Simulation summary

At the HSE06 ΔSCF on r2SCAN+rVV10 geometries level, an O atom (bonded to C and Zr; one of 4 alike) of intact adsorbed Zr(OMe)4 on hydroxylated α-Al2O3(0001), with 15.3 bridging OH per nm² (coverage 0.73 per nm²) (remark: not checked against measurements) shows a core-level O 1s binding-energy shift (relative to O bonded to C and Zr in gaseous Zr(OMe)4) of -2.07 eV.